Calculated properties

Calculations on the reaction Rh(EtCp)(chd)* + O* → Rh(chd)* + cyclo[C(CH2CH3)(O)CHCHCHCH]* on Rh(211) precovered with 7.9 O per nm² (1.78 nm² cell, chd: 1,3-cyclohexadiene) with RPBE//rev-vdW-DF2 (remark: the surface itself rearranges; the layer rearranges into a higher form than its reference, and a lower one may exist; DFT didn't follow the whole path; the clean surface's cell may differ in width; the clean surface's value is doubtful; it binds differently on the clean surface) yield an energy of the transition state less that on the clean surface, both relative to the gas of 2.65 eV.
With DD-PBE0 on HSE06 geometries, we obtain for La_{Zr}-N_{O} in monoclinic zirconium oxide (charge -1, spin 1/2, on the O site with 4 Zr at a mean 2.21 Å, about C1 symmetry, nucleus: La with 6 O at 2.24 to 2.46 Å and 1 N at 2.44 Å, part of the defect, 2.44 Å from the atom with the most spin) (remark: this charge is never the stable one; the isotropic part lacks core polarization) an isotropic ¹³⁹La hyperfine coupling a of 154 MHz and an axial ¹³⁹La hyperfine coupling b (A∥ = a + 2b) of 70.0 MHz.
Calculations on near-interface N vacancy in Si3N4/GaN(1-100) (d = 1.6 Å from interface 2 into GaN, NN: 4 Ga) with r²SCAN (remark: one site in one model; one charge is only metastable; a charge may be bound only by the small cell; the same calculation in HSE06 missed its lab check) yield a transition level above valence band of GaN (-2/-3) of 3.54 eV.
With ωB97X-D3(BJ), we obtain for the transition state for the gas-phase protolysis reaction MoO2Cl2 + CH3CH2OH → MoO2(CH3CH2O)Cl + HCl (reaction path with 2S+1 = 1) a Mo-Cl distance (breaking bond) of 2.77 Å, a Mo-Cl Mayer bond order (breaking bond) of 0.43, a H-O distance (breaking bond) of 1.30 Å, a H-O Mayer bond order (breaking bond) of 0.30, a Mo-O distance (forming bond) of 1.97 Å and a Mo-O Mayer bond order (forming bond) of 0.65.
With RPBE at r²SCAN's lattice, we obtain for Hf_{La}-N_{O} in hexagonal lanthanum(III) oxide (space group P-3m1) (charge +3, at a 4-fold site of O, C1 symmetry, local vibrational mode: the only one found about its light atoms, mainly a stretch of O-N) (remark: its lab check passed, but had no case like this) a harmonic wavenumber of 1031 cm-1.
Calculations on the reaction O-SiMe2Cl* + NH3 → O-SiMe2(NH2)* + HCl (co-reactant's ligand exchange; following O-H* + SiMe2Cl2 → O-SiMe2Cl* + HCl; the grafted Si is bonded to one O of the surface) on α-cristobalite SiO2(101) surface with 4.9 single silanol groups/nm² (A_cell = 1.63 nm²) with HSE06-D3(BJ)//r²SCAN+rVV10 (remark: r2SCAN+rVV10 missed its lab check on barriers; a higher saddle may lie on the way) yield an activation barrier (from the adsorbed state) of 0.86 eV, a transition-state energy (relative to the separated reactants) of 0.16 eV, a reverse barrier (from an intermediate) of 0.71 eV and an overall barrier (largest rise from any state to a later one, desorption included) of 1.08 eV.
With PBEsol on rescaled r²SCAN geometries, we obtain for a free-standing [2-1-10] NW (diameter 0.49 nm) of Pt2Al3 (space group P-3m1) (5 atoms per unit cell, composition Al3Pt2, T = 300 K, transport along the wire axis) (remark: not checked against measurements; partly reconstructed from the ideal cut) a ballistic conductance (Fermi level shifted by -0.2 eV) of 2.93 G₀, a ballistic conductance (Fermi level shifted by -0.1 eV) of 2.99 G₀, a ballistic conductance (Fermi level shifted by +0.1 eV) of 3.00 G₀ and a ballistic conductance (Fermi level shifted by +0.2 eV) of 2.96 G₀.
With r²SCAN, we obtain for Hf_{Y}-N_{O} in cubic yttrium(III) oxide (space group Ia-3) (0 charge state, on the yttrium site with 6 oxygen neighbors between 2.25 and 2.33 Å) a Bader charge of O (mean over 2 atoms 2.3 Å from the defect's centre) of -1.45 e, a Bader charge of O (one atom 2.5 Å from the defect's centre) of -1.44 e, a Bader charge of O (one atom 2.7 Å from the defect's centre) of -1.44 e, a Bader charge of Y (one atom 2.7 Å from the defect's centre) of 2.18 e, a Bader charge of Y (one atom 2.8 Å from the defect's centre) of 2.17 e and a Bader charge of Y (one atom 3.0 Å from the defect's centre) of 2.17 e.
With HISS, we obtain for the V_PH complex close to the In0.5Ga0.5As(pseudomorphic)/InP(001) interface (depth in InP = 2.3 Å, relative to interface 1) (remark: one site in one model; a metastable level in HSE06; the same calculation in HSE06 missed its lab check) a transition level above valence band of In0.5Ga0.5As (+2/+1) of 0.68 eV and a transition level above valence band of In0.5Ga0.5As (+1/0) of 0.27 eV.
Calculations on the complexation equilibrium [Ce(C5H7O2)(H2O)6]²⁺ + C5H7O2⁻ ⇌ [Ce(C5H7O2)2(H2O)4]⁺ + 2 H2O in water (ligand, in any protonation state: acetylacetonate) with PBE0-D3(BJ)/SMD//B3LYP-D4 with 12 explicit outer waters (remark: the same calculation in ωB97M-V/SMD missed its lab check; the method's mean absolute error on like measurements is 3.3 log units) yield a log10 of the binding constant at 25 °C of 9.7.
With r²SCAN, we obtain for a Zn atom (bonded to 4 O at 1.91 to 2.12 Å) in amorphous GaZnO_x (Ga/Zn = 2/1) (non-defective cell, melt-quench realization 5) (remark: such values missed their lab check; a learned potential made the glass; the sign means little, as η is near 1) a quadrupole coupling C_Q of ⁶⁷Zn of -15.5 MHz and a field-gradient asymmetry η of 0.94.
Calculations on Be on Ga's site next to Ti on Ga's site in β-Ga2O3 (space group C2/m) (charge +1, spin 1/2, on the Ga site with 4 O at a mean 1.84 Å and the Ga site with 6 O at a mean 2.00 Å, about Cs symmetry, nucleus: Ga with 6 O at 1.94 to 2.10 Å, 4.18 Å from the atom with the most spin, mean of 2 alike) with HSE (remark: the isotropic part lacks core polarization) yield an isotropic ⁶⁹Ga hyperfine coupling a of -3.33 MHz and an axial ⁶⁹Ga hyperfine coupling b (A∥ = a + 2b) of 0.22 MHz.
With r²SCAN, we obtain for In diffusion in bulk Cu (remark: this method missed its lab check) an activation energy including any defect formation of 1.69 eV.
Calculations on the metathesis reaction SiBr4 + GeH4 → SiHBr3 + GeH3Br in the gas phase with transition-state theory with Eckart tunneling on r²SCAN-D4//ωB97X-D3(BJ) (remark: not checked against measurements) yield a log10 of the rate constant in cm³ molecule⁻¹ s⁻¹ (100 °C, high-pressure limit) of -38.4, a log10 of the rate constant in cm³ molecule⁻¹ s⁻¹ (200 °C, high-pressure limit) of -33.1, a log10 of the rate constant in cm³ molecule⁻¹ s⁻¹ (300 °C, high-pressure limit) of -29.5 and a log10 of the rate constant in cm³ molecule⁻¹ s⁻¹ (400 °C, high-pressure limit) of -27.0.
With ωB97M-V/SMD//B3LYP-D4, we obtain for the second transition state in the aqueous cleavage of the Si-O bond of Si(OH)2-O in the ring Si(OH)2O(SiH2O) (a cluster model of strained SiO2) by H2PO4⁻ (3 further explicit waters, etchant at 1 mol/L, associative path; at this point: Si-O breaks) a Si-O Wiberg bond order (bond to the leaving group) of 0.31, an intrinsic atomic orbital charge on the central Si of 1.86 e and an intrinsic atomic orbital charge on the leaving O of -1.03 e.
Calculations on an N atom (bonded to 3 Si, and to Co of the surface) of intact adsorbed trisilylamine on uncovered (0001) face of cobalt (adsorbed at an areal density of 1.19/nm²) with r²SCAN+rVV10 (remark: at best metastable, as a reacted form is lower) yield a bond length N-Si of 1.79 Å, a bond length N-Co (to the surface) of 2.20 Å and a height above the adsorbate-free surface's top heavy atom of 2.2 Å.
With ωB97X-D3(BJ), we obtain for the gas-phase protolysis Ru(acac)2(CO)2 + H2O2 → Ru(acac)(OOH)(CO)2 + Hacac (Hacac: acetylacetone (enol), acac: acetylacetonate) a reaction entropy at 298 K and 1 bar of 27.9 J/(mol K) and a zero-point contribution to the reaction enthalpy of 1.7 kJ/mol.
With HSE, we obtain for Be on C's site next to O on C's site in C (space group Fd-3m) (charge -1, spin 1/2, about Cs symmetry, nucleus: C with 4 C at 1.48 to 1.55 Å, 1.48 Å from the atom with the most spin, mean of 2 alike) an isotropic ¹³C hyperfine coupling a of -28.6 MHz, an axial ¹³C hyperfine coupling b (A∥ = a + 2b) of 1.04 MHz, a net spin on the atom (in its Voronoi cell) of -0.004 electrons, a net s spin on the atom (in its PAW sphere) of -0.005 electrons and a net p spin on the atom (in its PAW sphere) of -0.018 electrons.
With HSE, we obtain for B_{N} in hexagonal boron nitride (at the measured lattice, charge -1, spin 1/2, about C3v symmetry, nucleus: N with 3 B at 1.44 to 1.45 Å, 4.08 Å from the atom with the most spin, mean of 3 alike) an isotropic ¹⁴N hyperfine coupling a of 0.40 MHz, an axial ¹⁴N hyperfine coupling b (A∥ = a + 2b) of 0.22 MHz, a quadrupole coupling eQVzz/h of ¹⁴N of -0.14 MHz, a field-gradient asymmetry η of 0.03, a net spin on the atom (in its Voronoi cell) of 0.004 electrons and a net p spin on the atom (in its PAW sphere) of 0.002 electrons.
Calculations on the formation of Al(CH3CH(CH2)CH3)* and Cl* from Al(CH3CH(CH2)CH3)Cl* on the Al-terminated (10-11) facet of Ni2Al3 with harmonic transition-state theory on rev-vdW-DF2 (remark: this method missed its lab check on barriers) yield a log10 of the forward rate constant in s⁻¹ (200 °C) of 12.0, a log10 of the forward rate constant in s⁻¹ (300 °C) of 12.1, a log10 of the forward rate constant in s⁻¹ (400 °C) of 12.2 and a log10 of the backward rate constant in s⁻¹ (300 °C, per site at unit coverages) of 8.2.
With HSE, we obtain for P on In's site next to Si on In's site in zinc-blende InP (space group F-43m) (charge +2, spin 1/2, about Cs symmetry, nucleus: In with 4 P at 2.54 to 2.63 Å, 6.7 Å from the atom with the most spin) (remark: the isotropic part lacks core polarization) a principal ¹¹⁵In hyperfine value (smallest in size) of 111 MHz, a principal ¹¹⁵In hyperfine value (middle in size) of 113 MHz and a principal ¹¹⁵In hyperfine value (largest in size) of 149 MHz.
With r²SCAN+rVV10//rev-vdW-DF2, we obtain for HCO on Ru(0001) with 5.9 preadsorbed CO per nm² (slab cell with a surface area of 1.02 nm²) (remark: the same calculation in rev-vdW-DF2 missed its lab check on clean surfaces; an adsorbed state may be short-lived) a formation energy (against CH4(g), H2O(g) and H2(g)) of 1.34 eV and a change in adsorption energy from the clean surface (positive if weaker) of 0.11 eV.
With DD-r²SCAN, we obtain for As_{Si}-Mg_{Si} in 4H-carborundum (space group P6_3mc) (lowest-energy configuration for each charge state) (remark: not checked against measurements) a transition level above valence band (0/-1) of 1.02 eV, a pressure coefficient of the transition level's height above the valence band (0/-1) of 1 meV/GPa and a pressure coefficient of the transition level's depth below the conduction band (0/-1) of 2 meV/GPa.
With r²SCAN on HSE06 geometries, we obtain for Y_{Al}-Y_{Al} in α-aluminium oxide (space group R-3c) (-1 charge state, S = 1/2, symmetry close to C1) a net spin on all the Al atoms of 0.08 electrons, a net spin on all the O atoms of 0.37 electrons and a net spin on all the Y atoms of 0.55 electrons.
Calculations on the gas-phase ligand exchange NbH3Cp2 + SiH2Cl2 → NbH2Cp2Cl + SiH3Cl with PW6B95-D3(BJ)//ωB97X-D3(BJ) (remark: not checked against measurements; part of the path wasn't followed, so the barrier may be higher) yield an activation enthalpy at 298 K (from separated reactants, singlet path) of 71.9 kJ/mol.
Calculations on SiCl4 adsorbed on a PtSi(011) slab (axes b < a < c), Si-terminated and precovered with 5.1 Cl per nm² (slab cell with a surface area of 1.58 nm²) with RPBE//rev-vdW-DF2 (remark: the same calculation in rev-vdW-DF2 missed its lab check on clean surfaces) yield an adsorption energy (negative if bound) of 0.14 eV and a change in adsorption energy from the clean surface (positive if weaker) of -0.10 eV.
Calculations on the aqueous cleavage of the Hf-O bond of Hf(OH)3-OY(OH)2(H2O) (a cluster model of doped or mixed HfO2) by water (microsolvated by 3 additional waters, hydrolysis in pure water) with r²SCAN-D4/SMD//B3LYP-D4 (remark: this method missed its lab check; the change with temperature is unreliable; the metal has fewer neighbors than in many solids, so may react far more easily than its film; the metal may hold too few waters; ωB97M-V's barriers on metals are below measured ones; forms with a further bridge, which can be much lower, were left out) yield a log10 of the Eyring rate per bond in s⁻¹ (80 °C, in pure water) of 6.2 and a log10 of the Eyring rate per bond in s⁻¹ (160 °C, in pure water) of 7.6.
Calculations on a Cl atom (bonded to Mo; one of 4 alike) of intact adsorbed MoOCl4 on fluorinated m-HfO2(-111) at a coverage of 18.3 F atoms nm⁻² (adsorbed at an areal density of 0.76/nm²) with HSE06 ΔSCF on r²SCAN+rVV10 geometries (remark: its lab check passed, but had no case like this; the surface is metastable, as it has a lower form) yield a core-level Cl 2p3/2 binding energy (from the vacuum level of the adsorbate-free surface, calibrated to one measured line) of 204.69 eV.
Calculations on Rh_{In} in cubic indium sesquioxide (6-fold O-coordinated In site, mean distance 2.18 Å, total magnetic moment 1 μB for q = +1 and 0 μB for q = 0) with HSE yield a transition level above valence band (+1/0) of 1.40 eV and a transition level below conduction band (+1/0) of 1.21 eV.
With r²SCAN+rVV10, we obtain for a bilayer of H-MoSTe (Te-Mo-S from the bottom) on H-MoSTe (S-Mo-Te from the bottom) with its upper layer shifted 5/12 of the cell's long diagonal from AbA AbA stacking (sites lettered from the bottom, anions in capitals, AbA BcB is at 1/3) (remark: not checked against measurements) an energy relative to AbA BcB stacking of 7.07 meV per unit cell, an interlayer spacing between the facing atomic planes of 3.786 Å and an electrostatic potential step (vacuum above minus below) of -12.0 mV.
With rev-vdW-DF2, we obtain for the reaction CH3* → CH2* + H* on Mo/Si-terminated tetragonal MoSi2(110) a C-H distance in the transition state (breaking bond) of 1.72 Å, a magnitude of the transition state's imaginary frequency (rigid slab) of 789 cm-1, a net Bader charge on the adsorbate in the transition state of -1.00 e and a zero-point correction to the forward barrier of -0.12 eV.
With r²SCAN, we obtain for an O atom (of a hydroxyl; neighbours Ga at 1.90 Å (which has 4 O), Ga at 2.01 Å (5 O); H at 1.001 Å; 1.0 Å from the defect) at interstitial H (charge -1; as a hydroxyl; nearest metals Ga at 2.3 Å, Ga at 2.4 Å, Ga at 2.6 Å, Zn at 2.7 Å and Ga at 3.1 Å) in amorphous GaZnO_x (Ga/Zn = 5/1) (remark: not checked against measurements; a learned potential made the glass; metals trap two of the electrons; without the cell's charged background, about 0.2 eV higher per unit of positive charge; with the core hole its sign may differ) an initial-state O 1s binding-energy shift (relative to its element's mean in the defect-free film) of 0.30 eV and an initial-state O 1s binding-energy shift (relative to the same atom without the defect) of 0.25 eV.